First-principles data

A15 GeMo3 / r²SCAN (remark: not checked against measurements) / combined area of the spin-up and spin-down Fermi surfaces 32.5 Å⁻² / average Fermi velocity 6.50 ×10⁵ m/s / g(EF), electronic density of states per atom at the Fermi level 0.477 states/(eV atom)
epsilon-dititanium nitride (space group P42/mnm, #136) / TASK (remark: not checked against measurements) / combined area of the spin-up and spin-down Fermi surfaces 23.7 Å⁻² / average Fermi velocity 4.35 ×10⁵ m/s / g(EF), electronic density of states per atom at the Fermi level 0.428 states/(eV atom)
LiRhIn2 (space group Fm-3m) / HSE06 (remark: not checked against measurements) / combined area of the spin-up and spin-down Fermi surfaces 32.4 Å⁻² / average Fermi velocity 11.4 ×10⁵ m/s / g(EF), electronic density of states per atom at the Fermi level 0.302 states/(eV atom)
PtPb (space group P63/mmc) / r²SCAN + spin-orbit coupling (remark: not checked against measurements) / combined area of the spin-up and spin-down Fermi surfaces 28.5 Å⁻² / average Fermi velocity 8.79 ×10⁵ m/s / g(EF), electronic density of states per atom at the Fermi level 0.496 states/(eV atom)
B2Co3Zr (space group P6/mmm, #191) / r²SCAN (remark: not checked against measurements; the lattice has imaginary phonons at 295 K in one or more functionals) / combined area of the spin-up and spin-down Fermi surfaces 29.2 Å⁻² / average Fermi velocity 4.59 ×10⁵ m/s / g(EF), electronic density of states per atom at the Fermi level 0.530 states/(eV atom)
Ni2Si2Y (space group I4/mmm, #139) / r²SCAN + spin-orbit coupling (remark: not checked against measurements) / combined area of the spin-up and spin-down Fermi surfaces 29.4 Å⁻² / average Fermi velocity 5.41 ×10⁵ m/s / g(EF), electronic density of states per atom at the Fermi level 0.626 states/(eV atom)
ditantalum silicide (space group I4/mcm, #140) / TASK (remark: not checked against measurements) / combined area of the spin-up and spin-down Fermi surfaces 19.2 Å⁻² / average Fermi velocity 4.87 ×10⁵ m/s / g(EF), electronic density of states per atom at the Fermi level 0.453 states/(eV atom)
Ni2ScAl (space group Fm-3m) / LAK (remark: not checked against measurements) / combined area of the spin-up and spin-down Fermi surfaces 33.7 Å⁻² / average Fermi velocity 5.16 ×10⁵ m/s / g(EF), electronic density of states per atom at the Fermi level 0.556 states/(eV atom)
hexagonal rhenium diboride / LAK (remark: not checked against measurements) / combined area of the spin-up and spin-down Fermi surfaces 27.7 Å⁻² / average Fermi velocity 8.77 ×10⁵ m/s / g(EF), electronic density of states per atom at the Fermi level 0.198 states/(eV atom)
dihafnium silicide (space group I4/mcm, #140) / r²SCAN + spin-orbit coupling (remark: not checked against measurements) / combined area of the spin-up and spin-down Fermi surfaces 14.7 Å⁻² / average Fermi velocity 5.25 ×10⁵ m/s / g(EF), electronic density of states per atom at the Fermi level 0.392 states/(eV atom)
cubic Laves phase Al2Lu (space group Fd-3m) / r²SCAN + spin-orbit coupling (remark: not checked against measurements) / combined area of the spin-up and spin-down Fermi surfaces 21.4 Å⁻² / average Fermi velocity 5.42 ×10⁵ m/s / g(EF), electronic density of states per atom at the Fermi level 0.559 states/(eV atom)
delta-TaN (space group Fm-3m) / TASK (remark: not checked against measurements; the lattice has imaginary phonons at 295 K in one or more functionals) / combined area of the spin-up and spin-down Fermi surfaces 66.1 Å⁻² / average Fermi velocity 12.0 ×10⁵ m/s / g(EF), electronic density of states per atom at the Fermi level 0.367 states/(eV atom)
D011 Al3Ni / r²SCAN (remark: not checked against measurements) / combined area of the spin-up and spin-down Fermi surfaces 20.1 Å⁻² / average Fermi velocity 7.63 ×10⁵ m/s / g(EF), electronic density of states per atom at the Fermi level 0.271 states/(eV atom)
β-WB (space group Cmcm) / TASK (remark: not checked against measurements) / combined area of the spin-up and spin-down Fermi surfaces 42.1 Å⁻² / average Fermi velocity 8.52 ×10⁵ m/s / g(EF), electronic density of states per atom at the Fermi level 0.357 states/(eV atom)
hcp elemental lead / r²SCAN + spin-orbit coupling (remark: not checked against measurements; the lattice has imaginary phonons at 295 K in one or more functionals) / combined area of the spin-up and spin-down Fermi surfaces 33.2 Å⁻² / average Fermi velocity 11.3 ×10⁵ m/s / g(EF), electronic density of states per atom at the Fermi level 0.670 states/(eV atom)
LaPd2Si2 (space group I4/mmm) / r²SCAN + spin-orbit coupling (remark: not checked against measurements) / combined area of the spin-up and spin-down Fermi surfaces 24.8 Å⁻² / average Fermi velocity 6.71 ×10⁵ m/s / g(EF), electronic density of states per atom at the Fermi level 0.450 states/(eV atom)